Crystal, Symmetry, Method, Remark, Magnetization M [μB per atom]
UO2Cl, P21/m, r2SCAN+rVV10, -, 0.00
BiTaO₃S, Cmcm, r2SCAN, -, 0.00
SrMgSi, P4/nmm, PBE, -, 0.00
K₂RhO₂, Immm, r2SCAN+rVV10, the magnetic order is undecided, 0.20